DFT results

HSE gives the S-Si pair (S_Ge–Si_Ge) in diamond-cubic germanium (at the measured lattice, charge +1, spin 1/2, about Cs symmetry, nucleus: Ge with 4 Ge at 2.42 to 2.44 Å, 2.42 Å from the atom with the most spin) (remark: the isotropic part lacks core polarization) a ⁷³Ge hyperfine principal value A1 (ordered by increasing magnitude) of 1.04 MHz, a germanium-73 hyperfine tensor eigenvalue with the middle absolute value of 1.79 MHz and a principal ⁷³Ge HFCC of greatest magnitude of -2.87 MHz.